DFT results

Fe3CoB4 in #44 was studied in DFT (PBEsol), where its lattice constant a equals 2.893 Å, its lattice constant b equals 2.915 Å, its lattice constant c equals 14.71 Å, its density equals 7.222 g/cm³, its mean distance to the nearest neighbour equals 1.949 Å and its mean distance from Co to its 7 nearest neighbours equals 2.097 Å.

The (11-20) face of CuPt-ordered InP0.5As0.5 (4.2 Å thin film) was studied in HSE06@PBE, where its theoretical band gap equals 2.31 eV.

A nanosheet of monoclinic MoTe2 (2-layer) was studied in DFT-LDA, where its density of states within about 0.2 eV of the Fermi level equals 0.329 states/eV per atom.

The (010) face of ordered Sr0.5Ca0.5H2 in #26 (20.8 Å thin film) was studied in BLYP+D3(BJ), where its ionization potential equals 3.67 eV.

A sheet of HfZrSSe3 in Pm (2 layers) was studied in PBE+D3(BJ), where its cleavage energy equals 0.44 J/m².

Within DFT (PBE), a Pb atom occupying an Ag lattice site (Pb(Ag)) (site 2 of 3) in Ag3Cu5O4 in #10 (substitution level 1/6) (remark: doubtful) is found to have a lattice constant a of 4.308 Å, a lattice constant b of 6.067 Å and a lattice constant c of 7.256 Å.

Within r2SCAN meta-GGA, a (11-20) slab of ordered Mg0.5Cd0.5S (thickness ≈ 8 Å, indexed as {110} in the underlying cubic cell) is found to have a theoretical smallest direct gap of 2.936 eV.

Within DFT (PBEsol), the (010) face of In2AlP3 in #44 (12.2 Å thin film) is found to have a mean distance to the nearest neighbour of 2.422 Å, a distance between the film's outermost nuclei of 10.39 Å and a shortest distance between two atoms of 2.360 Å.

A nanosheet of ordered Hf0.5Ti0.5SeTe in #6 (2-layer) was studied in r2SCAN+D3(BJ), where its density of states within about 0.2 eV of the Fermi level equals 0.280 states/eV per atom.

Within DFT (PBE), the (11-20) face of Si2CGe in #156 (7.0 Å thin film) is found to have an electron affinity of 4.45 eV.

Within PW91, a neutral Si vacancy defect (v(Si)) in ordered Ge0.5Si0.5O2 in #113 (simulation box of 24 atoms) (remark: doubtful: the moment doesn't fit the electron count, so bands are partly filled on this k-mesh) is found to have a net spin moment of the cell of 3.657 μB and a largest spin moment on one atom of 0.579 μB.

Within DFT (PBEsol), BPC2 in #17 is found to have a hole mass (harmonic mean over directions) of 0.286 m_e, a shear modulus (Hill average) of 264.6 GPa and a Young's modulus (Hill average) of 594.5 GPa.

B substituting for C in TaNbC in P3m1 (1 in 9) was studied in DFT (PBEsol), where its density of states within about 0.4 eV of the Fermi level equals 0.414 states/eV per atom.

HfSnS3Se in #8 was studied in DFT-LDA, where its volume equals 22.3 Å³ per atom.

Measurements on bulk ZnTe (cubic, F-43m) find a band gap of 2.2 eV (298 K). Within DFT (PBE), the (110) face of cubic ZnTe (8.5 Å thin film) is found to have a theoretical smallest direct gap of 2.388 eV.

ordered TiW0.5Mo0.5S4 in #156 was studied in DFT-LDA (remark: doubtful), where its density of states within about 0.4 eV of the Fermi level equals 0.221 states/eV per atom.